Calculated properties

Pt3SSe5 in Cm, sheet, 1 layer by PBE+D3(BJ) (remark: doubtful) => E$_{vac}$ − E$_{CBM}$ 4.5 eV
CaBiS$_{2}$F, 2D sheet by r2SCAN+D3(BJ) => E$_{vac}$ − E$_{CBM}$ 4.1 eV
disilicon dinitride oxide (Si$_{2}$N$_{2}$O) in Cmc2$_{1}$, (010) face, 5.5 Å film by HSE06@PBE => E$_{vac}$ − E$_{CBM}$ 3.3 eV
delta-GaSe in P63mc, sheet, 1 layer by PBEsol+D3(BJ) => E$_{vac}$ − E$_{CBM}$ 3.6 eV [observed: GaSe (phase not stated): electron affinity 3.35 eV]
rutile TiO2 in P42/mnm, (001) surface, 4.5 Å film by PBEsol => E$_{vac}$ − E$_{CBM}$ 4.1 eV [observed: TiO2 (rutile, P42/mnm): electron affinity 3.9 eV (approximate)]
Hg$_{2}$SiO$_{4}$ in Fddd, 2D sheet, 1 layer by PBE+D3 => E$_{vac}$ − E$_{CBM}$ 3.8 eV
zirconium orthogermanate (ZrGeO$_{4}$), film, in (001) orientation,, about 11 Å thick, with Se for the outermost O by PBE => E$_{vac}$ − E$_{CBM}$ 4.5 eV
SnGe$_{2}$SeTe$_{2}$ in Cm, (010) face, 4.2 Å film by HSE06@PBE => E$_{vac}$ − E$_{CBM}$ 3.7 eV